| Compound | Case | Functional | Remark | Result |
|---|---|---|---|---|
| the reaction Al(CH3)I2* → AlI2* + CH3* on Al/Cu-terminated η2-CuAl(001) (axes b < c < a) | - | harmonic transition-state theory on RPBE//rev-vdW-DF2 | - | log10 of the rate constant of the forward reaction in s⁻¹ at 200 °C 6.5; log10 of the rate constant of the forward reaction in s⁻¹ at 300 °C 7.5; log10 of the rate constant of the forward reaction in s⁻¹ at 400 °C 8.3; log10 of the backward rate constant in site⁻¹ s⁻¹ at 300 °C and unit coverages 9.2; log10 of the reactive sticking probability at 300 °C -0.1 |
| the reaction CO2* → CO* + O* on Si-terminated Mo3Si(110) precovered with 3.0 CO per nm² | 1.35 nm² cell | harmonic transition-state theory on RPBE//rev-vdW-DF2 | the reactant is unbound in this method, so this means little | log10 of the rate constant of the forward reaction in s⁻¹ at 200 °C 11.7; log10 of the rate constant of the forward reaction in s⁻¹ at 300 °C 12.1; log10 of the rate constant of the forward reaction in s⁻¹ at 400 °C 12.4 |
| reaction MoCp2Cl2* + B* → MoCp2Cl* + BCl* on Mo(110) precovered with 24.0 B per nm² | A = 1.75 nm² | harmonic transition-state theory on rev-vdW-DF2 | this method missed its lab check on clean surfaces' barriers; the search may have missed a lower arrangement of the layer; the path may rise further; only an estimate, as no saddle converged; may be too fast, as any rise to the separated fragments isn't counted | common logarithm of the rate constant of the forward reaction in s⁻¹ per site, at 200 °C and unit coverages 0.8; common logarithm of the rate constant of the forward reaction in s⁻¹ per site, at 300 °C and unit coverages 2.9; common logarithm of the rate constant of the forward reaction in s⁻¹ per site, at 400 °C and unit coverages 4.4 |
| the reaction Si3H8* → SiH3SiH2* + SiH3* on Si-terminated HfSi(210) (axes b < c < a) | - | harmonic transition-state theory on RPBE//rev-vdW-DF2 | an adsorbate has partly split | log10 of the rate constant of the forward reaction in s⁻¹ at 200 °C 11.5; log10 of the rate constant of the forward reaction in s⁻¹ at 300 °C 11.7; log10 of the rate constant of the forward reaction in s⁻¹ at 400 °C 11.8; log10 of the backward rate constant in site⁻¹ s⁻¹ at 300 °C and unit coverages 7.0 |
| reaction Ta((CH3)3CN)(N(CH3)2)3(NH3)* → Ta((CH3)3CN)(N(CH3)2)3(NH2)* + H* on N-terminated ε-TaN(10-11) | - | harmonic transition-state theory on optB88-vdW//rev-vdW-DF2 | the same calculation in rev-vdW-DF2 missed its lab check on barriers; a pose with a barely broken bond is lower; further bonds break past the saddle | log10 of the rate constant of the forward reaction in s⁻¹ at 200 °C 10.6; log10 of the rate constant of the forward reaction in s⁻¹ at 300 °C 11.1; log10 of the rate constant of the forward reaction in s⁻¹ at 400 °C 11.4 |
| reaction Ni(iPr-amd)2* → Ni(iPr-amd)* + iPr-amd* on Ni/Si-terminated NiSi(010) (axes b < a < c) | iPr-amd: N,N'-diisopropylacetamidinate | harmonic transition-state theory on optB88-vdW//rev-vdW-DF2 | the same calculation in rev-vdW-DF2 missed its lab check on barriers; the surface itself rearranges | log10 of the rate constant of the forward reaction in s⁻¹ at 200 °C 8.8; log10 of the rate constant of the forward reaction in s⁻¹ at 300 °C 9.3; log10 of the rate constant of the forward reaction in s⁻¹ at 400 °C 9.7 |
| conversion of adsorbed WO(CH3)Cl3 and adsorbed hydrogen into adsorbed WOCl3 and adsorbed CH4 on W(110) | - | harmonic transition-state theory on r2SCAN+rVV10//rev-vdW-DF2 | the same calculation in rev-vdW-DF2 missed its lab check on barriers; the barrier may be far too high, as the path may not begin at the reactant's lowest pose | common logarithm of the rate constant of the forward reaction in s⁻¹ per site, at 200 °C and unit coverages -2.0; common logarithm of the rate constant of the forward reaction in s⁻¹ per site, at 300 °C and unit coverages 0.7; common logarithm of the rate constant of the forward reaction in s⁻¹ per site, at 400 °C and unit coverages 2.6; log10 of the backward rate constant in site⁻¹ s⁻¹ at 300 °C and unit coverages -2.3 |
| the reaction cyclo[CCCHCHCH]* → CCHCHCHC* on Rh(100) | - | harmonic transition-state theory on r2SCAN+rVV10//rev-vdW-DF2 | the same calculation in rev-vdW-DF2 missed its lab check on barriers | log10 of the rate constant of the forward reaction in s⁻¹ at 200 °C 4.0; log10 of the rate constant of the forward reaction in s⁻¹ at 300 °C 5.8; log10 of the rate constant of the forward reaction in s⁻¹ at 400 °C 7.1; base-10 logarithm of the reverse reaction rate constant in s⁻¹ at 300 °C -3.0 |
| the reaction SiH3CH3* → CH3* + SiH3* on Co/Si-terminated CoSi(100) precovered with 6.8 CH3 per nm² | 1.17 nm² cell | harmonic transition-state theory on optB88-vdW//rev-vdW-DF2 | the same calculation in rev-vdW-DF2 missed its lab check on clean surfaces' barriers; the layer rearranges into a higher form than its reference, and a lower one may exist | log10 of the rate constant of the forward reaction in s⁻¹ at 200 °C -2.4; log10 of the rate constant of the forward reaction in s⁻¹ at 300 °C 0.2; log10 of the rate constant of the forward reaction in s⁻¹ at 400 °C 2.0; log10 of the backward rate constant in site⁻¹ s⁻¹ at 300 °C and unit coverages 5.5; log10 γ (reaction probability per gas-phase collision with the surface, no blocking by the layer, 300 °C) -13.7 |
| Al(CH3)2F* → Al(CH3)F* + CH3* on Pt(111) | - | harmonic transition-state theory on optB88-vdW//rev-vdW-DF2 | the same calculation in rev-vdW-DF2 missed its lab check on barriers; a bond is so stretched that an adsorbate may be little more than its pieces; further bonds break past the saddle | log10 of the rate constant of the forward reaction in s⁻¹ at 200 °C 12.1; log10 of the rate constant of the forward reaction in s⁻¹ at 300 °C 12.2; log10 of the rate constant of the forward reaction in s⁻¹ at 400 °C 12.2; log10 of the backward rate constant in site⁻¹ s⁻¹ at 300 °C and unit coverages 7.1 |
| dissociation of adsorbed CH3NHCH into adsorbed CH3NHC and H on the Co/Si-terminated CoSi2(110) surface | - | harmonic transition-state theory on rev-vdW-DF2 | this method missed its lab check on barriers | log10 of the rate constant of the forward reaction in s⁻¹ at 200 °C 5.5; log10 of the rate constant of the forward reaction in s⁻¹ at 300 °C 7.0; log10 of the rate constant of the forward reaction in s⁻¹ at 400 °C 8.1; log10 of the backward rate constant in site⁻¹ s⁻¹ at 300 °C and unit coverages 9.1 |
| the reaction Ru(Me-amd)* + H* → Ru* + HMe-amd* on Al/Ru-terminated RuAl(110) | HMe-amd: N,N'-dimethylacetamidine, Me-amd: N,N'-dimethylacetamidinate | harmonic transition-state theory on rev-vdW-DF2 | this method missed its lab check on barriers; the saddle is only one stage's, and another may be higher; DFT didn't follow the whole path | common logarithm of the rate constant of the forward reaction in s⁻¹ per site, at 200 °C and unit coverages -7.5; common logarithm of the rate constant of the forward reaction in s⁻¹ per site, at 300 °C and unit coverages -4.2; common logarithm of the rate constant of the forward reaction in s⁻¹ per site, at 400 °C and unit coverages -1.9; log10 of the backward rate constant in site⁻¹ s⁻¹ at 300 °C and unit coverages 3.8 |
| dissociation step O2(a) → 2 O(a) over Ru(0001) with an adlayer of 5.9 CO per nm² | A = 1.02 nm² | harmonic transition-state theory on RPBE//rev-vdW-DF2 | an adsorbed state may be short-lived; no saddle, as the path falls straight to the products | log10 of the rate constant of the forward reaction in s⁻¹ at 200 °C 11.8; log10 of the rate constant of the forward reaction in s⁻¹ at 300 °C 11.9; log10 of the rate constant of the forward reaction in s⁻¹ at 400 °C 12.0 |
| the reaction Cu(hfac)(cod)* → Cu(CF3C(O)CC(CF3)O)(cod)* + H* on Al-terminated θ-CuAl2(001) precovered with 3.8 CH3 per nm² | 1.83 nm² cell, cod: 1,5-cyclooctadiene, hfac: hexafluoroacetylacetonate | harmonic transition-state theory on rev-vdW-DF2 | this method missed its lab check on clean surfaces' barriers; the surface itself rearranges; a bond is so stretched that an adsorbate may be little more than its pieces; an adsorbed state may be short-lived; it may split as it lands; the search may have missed a lower arrangement of the layer; may be too fast, as any rise to the separated fragments isn't counted | log10 of the rate constant of the forward reaction in s⁻¹ at 200 °C -11.0; log10 of the rate constant of the forward reaction in s⁻¹ at 300 °C -6.6; log10 of the rate constant of the forward reaction in s⁻¹ at 400 °C -3.6 |
| breakdown of SiF3N(CH3)2 already adsorbed on Si/Ti-terminated Ti5Si3(0001) into N(CH3)2* and SiF3* | - | harmonic transition-state theory on RPBE//rev-vdW-DF2 | the program warned about an electronic state | log10 of the rate constant of the forward reaction in s⁻¹ at 200 °C 8.1; log10 of the rate constant of the forward reaction in s⁻¹ at 300 °C 9.0; log10 of the rate constant of the forward reaction in s⁻¹ at 400 °C 9.7; log10 of the backward rate constant in site⁻¹ s⁻¹ at 300 °C and unit coverages 3.9; log10 of the reactive sticking probability at 300 °C -4.3 |
| reaction Ir(MeCp)(chd)* → Ir(chd)* + (MeCp)* on Ir(211) | chd: 1,3-cyclohexadiene | harmonic transition-state theory on RPBE//rev-vdW-DF2 | an adsorbate's ring lies on the surface, and has nearly left its metal | log10 of the rate constant of the forward reaction in s⁻¹ at 200 °C 5.1; log10 of the rate constant of the forward reaction in s⁻¹ at 300 °C 6.5; log10 of the rate constant of the forward reaction in s⁻¹ at 400 °C 7.4 |
| surface reaction cyclo[CH2CH2CH2CH2CH2CH]* → cyclo[CH2CH2CH2CH2CHCH]* + H* over the Si-terminated (110) plane of Mo5Si3 | - | harmonic transition-state theory on r2SCAN+rVV10//rev-vdW-DF2 | the same calculation in rev-vdW-DF2 missed its lab check on barriers; the barrier may be too low, as DFT didn't follow the whole path | log10 of the rate constant of the forward reaction in s⁻¹ at 200 °C 1.8; log10 of the rate constant of the forward reaction in s⁻¹ at 300 °C 3.7; log10 of the rate constant of the forward reaction in s⁻¹ at 400 °C 5.1; log10 of the backward rate constant in site⁻¹ s⁻¹ at 300 °C and unit coverages -1.1 |
| reaction Ti(N(CH3)2)3(Cp)* → Ti(cyclo[CCHCHCHCH])(N(CH3)2)3* + H* on Si-terminated C54-TiSi2(111) precovered with 17.6 Ti per nm² | A = 1.82 nm² | harmonic transition-state theory on rev-vdW-DF2 | this method missed its lab check on clean surfaces' barriers; the program warned about an electronic state; an adsorbed state may be short-lived; may be too fast, as any rise to the separated fragments isn't counted | log10 of the rate constant of the forward reaction in s⁻¹ at 200 °C 12.2; log10 of the rate constant of the forward reaction in s⁻¹ at 300 °C 12.4; log10 of the rate constant of the forward reaction in s⁻¹ at 400 °C 12.6 |
| the reaction Hf(NH2)Cp2* + H* → Hf(NH2)(Cp)* + CpH* on Hf/N-terminated HfN(100) | - | harmonic transition-state theory on r2SCAN+rVV10//rev-vdW-DF2 | the same calculation in rev-vdW-DF2 missed its lab check on barriers; the saddle is only one stage's, and another may be higher; a lower path, on which other bonds change too, may exist; the barrier may be far too high, as the path may not begin at the reactant's lowest pose; DFT didn't follow the whole path | common logarithm of the rate constant of the forward reaction in s⁻¹ per site, at 200 °C and unit coverages -12.8; common logarithm of the rate constant of the forward reaction in s⁻¹ per site, at 300 °C and unit coverages -8.4; common logarithm of the rate constant of the forward reaction in s⁻¹ per site, at 400 °C and unit coverages -5.3; log10 of the backward rate constant in site⁻¹ s⁻¹ at 300 °C and unit coverages -5.2 |
| the reaction Zr(CH3O)(MeCp)2(CH3)* + H* → Zr(MeCp)2(CH3)* + CH3OH* on Al-terminated D023-ZrAl3(110) | - | harmonic transition-state theory on rev-vdW-DF2 | this method missed its lab check on barriers; the saddle is only one stage's, and another may be higher; the barrier may be too low, as DFT didn't follow the whole path; DFT didn't follow the whole path | common logarithm of the rate constant of the forward reaction in s⁻¹ per site, at 200 °C and unit coverages -11.9; common logarithm of the rate constant of the forward reaction in s⁻¹ per site, at 300 °C and unit coverages -7.4; common logarithm of the rate constant of the forward reaction in s⁻¹ per site, at 400 °C and unit coverages -4.2; log10 of the backward rate constant in site⁻¹ s⁻¹ at 300 °C and unit coverages -1.0 |
| WOF4(a) → WF4(a) + O(a) on Si-terminated t-WSi2(112) predosed to a coverage of 18.5 W atoms/nm² | A = 1.24 nm² | harmonic transition-state theory on optB88-vdW//rev-vdW-DF2 | the same calculation in rev-vdW-DF2 missed its lab check on clean surfaces' barriers; an adsorbed state may be short-lived; it may split as it lands; the barrier may be too high, as the path starts above the reactants' lowest state; the surface itself rearranges; the layer is metastable; may be too fast, as any rise to the separated fragments isn't counted; further bonds break past the saddle | log10 of the rate constant of the forward reaction in s⁻¹ at 200 °C 3.4; log10 of the rate constant of the forward reaction in s⁻¹ at 300 °C 5.1; log10 of the rate constant of the forward reaction in s⁻¹ at 400 °C 6.2 |
| step ZrF4* + SiI3* → ZrF3* + SiFI3* on the Si-terminated (021) facet of ZrSi2 (axes c < a < b) | - | harmonic transition-state theory on r2SCAN+rVV10//rev-vdW-DF2 | the same calculation in rev-vdW-DF2 missed its lab check on barriers; further bonds break past the saddle | common logarithm of the rate constant of the forward reaction in s⁻¹ per site, at 200 °C and unit coverages 2.7; common logarithm of the rate constant of the forward reaction in s⁻¹ per site, at 300 °C and unit coverages 4.5; common logarithm of the rate constant of the forward reaction in s⁻¹ per site, at 400 °C and unit coverages 5.9; log10 of the backward rate constant in site⁻¹ s⁻¹ at 300 °C and unit coverages 12.8 |
| the reaction Ni(CH2CHCH2)2* + H* → Ni(CH2CHCH2)* + CH3CHCH2* on Si-terminated NiSi2(111) precovered with 7.8 H per nm² | 1.15 nm² cell | harmonic transition-state theory on r2SCAN+rVV10//rev-vdW-DF2 | the same calculation in rev-vdW-DF2 missed its lab check on clean surfaces' barriers; the layer rearranges into a higher form than its reference, and a lower one may exist; the barrier may be too low, as DFT didn't follow the whole path; DFT didn't follow the whole path; may be too fast, as any rise to the separated fragments isn't counted | common logarithm of the rate constant of the forward reaction in s⁻¹ per site, at 200 °C and unit coverages 8.4; common logarithm of the rate constant of the forward reaction in s⁻¹ per site, at 300 °C and unit coverages 9.4; common logarithm of the rate constant of the forward reaction in s⁻¹ per site, at 400 °C and unit coverages 10.1 |
| dissociation of adsorbed Cp into adsorbed cyclo[CCHCHCHCH] and an adsorbed H atom on Cu(111) | - | harmonic transition-state theory on RPBE//rev-vdW-DF2 | - | log10 of the rate constant of the forward reaction in s⁻¹ at 200 °C -5.5; log10 of the rate constant of the forward reaction in s⁻¹ at 300 °C -2.3; log10 of the rate constant of the forward reaction in s⁻¹ at 400 °C 0.0; log10 of the backward rate constant in site⁻¹ s⁻¹ at 300 °C and unit coverages 7.5 |